DFT results

## B4InLiO10Sr2 in P21/c, monoclinic
r2SCAN results
m_h* (∥ b): 7.7 m0
effective hole mass along the crystallographic c axis: 36 m0

## C4H8CoO7 in P-1, triclinic
r2SCAN+U+rVV10 results
effective mass of holes in a direction inclined at 5° to [110]: 12 m0

## Cs2CuAuF8 in Immm
r2SCAN results
m_h* (∥ b): 13 m0
hole mass along the a-axis: 47 m0

## AgAs5Ba8 in I-4, tetragonal
r2SCAN+rVV10 results
in-plane (ab) hole effective mass: 3.1 m0
effective hole mass along the crystallographic c axis: 1.8 m0

## AuO5Se2 in C2/c, monoclinic
r2SCAN+rVV10 results
hole band mass in a direction inclined at 16° to [001]: 1.5 m0
valence-band hole effective mass at an angle of 16° to the reciprocal axis a*: 2.8 m0
m_h* (∥ b): 3.6 m0

## LiCa2NpO6 in R3
r2SCAN results
in-plane (ab) hole effective mass: 3.9 m0
effective hole mass along the crystallographic c axis: 3.8 m0

## AgCu5F12 in P-1, triclinic
r2SCAN results
effective mass of holes in a direction inclined at 9° to [101]: 5.5 m0
hole effective mass m_h* at 10° from the b* axis: 10 m0
valence-band hole effective mass at an angle of 33° to the reciprocal axis a*: 15 m0

## BaInLiSb2 in I-4m2, tetragonal
r2SCAN+rVV10 results
in-plane (ab) hole effective mass: 1.1 m0
effective hole mass along the crystallographic c axis: 0.052 m0

## K2Cu2TeO6 in C2/m
r2SCAN results
hole mass along the a-axis: 2.5 m0
m_h* (∥ b): 14 m0

## Cl6TaTl2 in C2/m, monoclinic
r2SCAN+rVV10 results
hole mass along the a-axis: 5.2 m0
m_h* (∥ b): 5.8 m0
hole effective mass perpendicular to the ab plane: 26 m0

## Br6SrTbTl in P-31c, trigonal
r2SCAN+rVV10 results
in-plane (ab) hole effective mass: 0.77 m0
effective hole mass along the crystallographic c axis: 0.86 m0

## La2O2(CN2) in P-3m1
r2SCAN results
in-plane (ab) hole effective mass: 16 m0
effective hole mass along the crystallographic c axis: 0.88 m0

## Cu3NiCl8 in C2/m
r2SCAN+U+rVV10 results
m_h* (∥ b): 0.66 m0
hole mass along the a-axis: 43 m0

## Ni2V2O7 in C2/m
r2SCAN+U results
m_h* (∥ b): 6.6 m0
hole band mass in a direction inclined at 9° to [001]: 6.9 m0
valence-band hole effective mass at an angle of 9° to the reciprocal axis a*: 12 m0

## C17H13NO3 in P-1, triclinic
r2SCAN+rVV10 results
effective mass of holes in a direction inclined at 4° to [1−1−1]: 4.1 m0
effective mass of holes in a direction inclined at 6° to [11−1]: 18 m0

## BBiF10Sr in P21/c, monoclinic
r2SCAN results
effective hole mass along the crystallographic c axis: 31 m0

## ordered Cs0.5Rb0.5ZnAs in P-3m1, trigonal
r2SCAN+rVV10 results
in-plane (ab) hole effective mass: 0.28 m0
effective hole mass along the crystallographic c axis: 7.8 m0

## Ca3GdSb3 in Cc, monoclinic
r2SCAN+rVV10 results
m_h* (∥ b): 0.26 m0
effective mass of holes in a direction inclined at 2° to [10−1]: 0.35 m0
effective mass of holes in a direction inclined at 8° to [101]: 0.36 m0

## LiO8Tc2Tl in C2/m, monoclinic
r2SCAN results
effective hole mass along a direction tilted 3° from the normal to the a–b plane: 0.76 m0
m_h* (∥ b): 2.3 m0
hole effective mass at 3° from the a axis: 9.0 m0

## Ba2F10Mg2Mn in C2/m, monoclinic
r2SCAN+U results
m_h* (∥ b): 15 m0
hole mass along the a-axis: 43 m0

## K2ScP2S7 in P-1
r2SCAN+rVV10 results
effective mass of holes in a direction inclined at 8° to [10−1]: 2.7 m0
hole effective mass at 30° from the a axis: 4.2 m0
effective mass of holes at 6° to the b-axis: 7.7 m0

## O6SbScTi in P-31c, trigonal
r2SCAN results
in-plane (ab) hole effective mass: 8.3 m0
effective hole mass along the crystallographic c axis: 1.6 m0

## Cs2NpSnTe4 in P2/m
r2SCAN+rVV10 results
hole effective mass at 5° from the a axis: 0.48 m0
m_h* (∥ b): 1.4 m0
effective hole mass along a direction tilted 5° from the normal to the a–b plane: 3.6 m0

## BaCsO3Rh in C2/m, monoclinic
r2SCAN results
m_h* (∥ b): 0.58 m0